Calculated properties

Compound  Symmetry  System  Method  Result
GeSi2O6  C2  +1.5% biaxial strain in the (001) plane  DFT-PBE  maximum distance from Si to its first-shell neighbors 1.637 Å; strain perpendicular to the (001) plane -0.590 %
orthorhombic GaB3N3P  Pmm2, orthorhombic  -  GFN1-xTB (tight binding)  calculated energy gap 0.77 eV